DFT results

Q: What does HSE06 hybrid DFT give for a neutral Ti antisite on the Pd site in TiNbPdZn (P4mm, tetragonal) (32 atoms per supercell, pure elements as reference) (remark: doubtful: it includes the strain energy of another functional's geometry)?
A: The formation energy is 1.9 eV.

Task: estimate the r2SCAN+D4 result for the GaAl2B2As5 (11-20) surface (R3m, rhombohedral) (5.6 Å thick film).
Answer: calculated bandgap energy 0.0 eV

Q: What does MACE-MPA-0 (machine-learned potential) give for Sr2Ni3RuGe4 (C222, orthorhombic)?
A: The compression modulus is 64 GPa.

Task: estimate the DD-PBE0 result for Cs3KAg2As2 (Pm, monoclinic).
Answer: calculated bandgap energy 1.8 eV

Q: What does HISS give for VPt8 (I4/mmm, tetragonal)?
A: The near-Fermi-level density of states (DOS, window half-width ≈ 0.4 eV) is 0.717 states/eV per atom.

Q: What does r2SCAN+SOC give for the AuZn2Ga (110) surface (P4/mmm, tetragonal) (12.3 Å thick film)?
A: The surface energy γ is 0.5 J m-2.

Q: What does DFT-LDA give for Hg substituting for Al in CoAl2S4 (I4_1/amd, tetragonal) (substitution level 1/8) (remark: not the ground state; doubtful: the moment doesn't fit the electron count, so bands are partly filled on this k-mesh)?
A: The calculated occupied-unoccupied gap is 0.000 eV.

Task: estimate the r2SCAN meta-GGA result for the Ba2CaAg2S4 (010) surface (C2/m, monoclinic) (6.1 Å thick film).
Answer: IP 3.3 eV

Q: What does MACE-MPA-0 (machine-learned potential) give for Ti3Pd2 (P4/mmm, tetragonal)?
A: The compression modulus is 149 GPa.

Q: What does r2SCAN meta-GGA give for Ti2PdCu2 (P4/nmm)?
A: The lattice parameter a is 3.187 Å and the cell length c is 13.97 Å.

Task: estimate the DFT (PBEsol) result for Cr substituting for Hg in wurtz-stannite Cu2HgSiS4 (substitution level 1/4).
Answer: total spin moment per cell 4 Bohr magnetons and maximum atom-resolved spin moment 3.318 Bohr magnetons

Q: What does r2SCAN+SOC give for Sc substituting for Sr in Sr2TiTaO6 (Fm-3m) (1 in 8) (remark: doubtful: the cell's symmetry or starting geometry may have kept it from a lower structure)?
A: The ΔE_sub is 3.2 eV.

Q: What does r2SCAN meta-GGA give for the InGa4As4Sb (010) surface (Cm, monoclinic) (4.1 Å thick film)?
A: The calculated minimum direct band gap is 1.896 eV.

Task: estimate the PBEsol+DMFT result for Ru2Co3 (P3m1, trigonal).
Answer: largest long-lived d-shell local moment in the paramagnetic state 0.899 Bohr magnetons and maximum equal-time d-shell moment 1.675 Bohr magnetons

Task: estimate the HSE06 hybrid DFT result for K2LiBO3 (C2).
Answer: calculated max. energy gap near EF 5.531 eV and calculated occupied-unoccupied gap 5.531 eV

Q: What does r2SCAN meta-GGA give for the Ta3Ni4 (100) surface (I4/mmm, tetragonal) (7.8 Å thick film)?
A: The near-Fermi-level density of states (DOS, window half-width ≈ 0.2 eV) is 0.855 states/eV per atom.

Q: What does HSE06 hybrid DFT give for the (010) surface of La6BiSe5 (C2/m) (19.5 Å film)?
A: The near-Fermi-level density of states (DOS, window half-width ≈ 0.2 eV) is 0.407 states/eV per atom.

Q: What does DFT (PBEsol) give for BaZnAl2 (R-3m, rhombohedral)?
A: The formation enthalpy is -0.2 eV atom⁻¹.

Q: What does HSE06 hybrid DFT give for the BaHfP2 (11-20) surface (R-3m, rhombohedral) (3.9 Å thick film)?
A: The IP is 4.2 eV.

Q: What does r2SCAN+D3(BJ) give for a neutral N vacancy defect (site 6 of 6) in Sn3Ge2SiN8 (Cm, monoclinic) (28 atoms per supercell, pure elements as reference)?
A: The formation energy is 2.0 eV.

Task: estimate the revTPSS result for the (10-10) face of MgO (magnesium monoxide) (P6_3mc, hexagonal) (11.3 Å thick film).
Answer: electron affinity 2.8 eV
Experimentally, MgO (Fm-3m) has an electron affinity of 1 eV.

Task: estimate the BEEF-vdW result for the (100) surface of Ta3Mo5 (I4mm) (11.2 Å film).
Answer: near-Fermi-level density of states (DOS, window half-width ≈ 0.2 eV) 0.730 states/eV per atom

Q: What does HSE06 hybrid DFT give for a (001) thin film of NbNi3 (thickness ≈ 14 Å)?
A: The calculated bandgap energy is 0.0 eV.

Q: What does PET-OMat-S+D3(BJ) (machine-learned potential) give for InGa2TeSSe (Cm, monoclinic)?
A: The volume per atom is 27 Å³ per atom.